Simulation summary

* Al₂B₃P₄As in R3m, no. 160, -3% isotropic strain within the (0001) plane: WC computed energy band gap 0.0 eV
* ReMnSr₂O₆ in Fm3̄m, no. 225: r²SCAN-L (remark: doubtful) density of states N(E) averaged over approximately E_F ± 0.2 eV 0.369 states/eV per atom, spin polarization ratio near the Fermi energy -16.10 %, highest spin magnetic moment among all atomic sites 2.978 Bohr magnetons
* Ge₂H₄O₂SSe in Pc, no. 7: rVV10 mean atomic volume 15 A^3/atom
* Li₃RhLa₄ in Pmm2, no. 25: PET-MAD-S 1.6 (machine-learned potential) (remark: doubtful: it relaxed to a cell whose proportions differ from the given one's by over 8%; without LO-TO splitting) highest optical phonon frequency at Γ 362 cm-1
* TiPdNi4 in F-43m, +2.4% uniaxial strain along [001], other dimensions held: PET-OMat-S (machine-learned potential) E_strained − E_unstrained 6.217 meV atom⁻¹, tension-positive uniaxial stress 6.561 GPa
* Sc₄PbBaO₈ in F4̄3m, no. 216: SevenNet-0 (machine-learned potential) longitudinal wave speed c_L in a polycrystal 5.322 km s⁻¹, polycrystalline shear wave velocity 2.050 km s⁻¹, Debye temperature Θ_D from the average sound velocity 279.8 K
* PuB₂C in R3̄m, no. 166, +3% isotropic strain within the (101̄0) plane: r²SCAN density of states N(E) averaged over approximately E_F ± 0.4 eV 0.643 states/eV per atom, spin polarization ratio near the Fermi energy 66.31 %, highest spin magnetic moment among all atomic sites 4.439 Bohr magnetons
* Ba3Sc2Cu2O5S2 in I4/mmm, +1% biaxial strain in the (110) plane, other dimensions held: r²SCAN average electron effective mass 0.46 m₀